Simulation summary

| Crystal | Space group | Case | Theory | Remark | Fermi-contact hyperfine coupling a for silicon-29 [MHz] | Anisotropic part b of the silicon-29 hyperfine interaction (where A∥ = a + 2b) [MHz] |
|---|---|---|---|---|---|---|
| 4H-carborundum | - | sulfur–magnesium defect pair (S_C–Mg_Si), 4H polytype, charge +1, spin 1/2, on the quasi-cubic site of C and the quasi-cubic site of Si, about C1 symmetry, nucleus: Si with 4 C at 1.85 to 1.90 Å, 1.85 Å from the atom with the most spin | hybrid DFT (HSE06) | the isotropic part lacks core polarization | 26.0 | -0.34 |
| diamond cubic Si | Fd-3m | interstitial Cu, charge 0, spin 1/2, about Td symmetry, nucleus: Si with 4 Si at 2.35 to 2.36 Å, 9.73 Å from the atom with the most spin, mean of 12 alike | hybrid DFT (HSE06) | probably depends on the cell's size; the isotropic part lacks core polarization | -3.49 | -0.28 |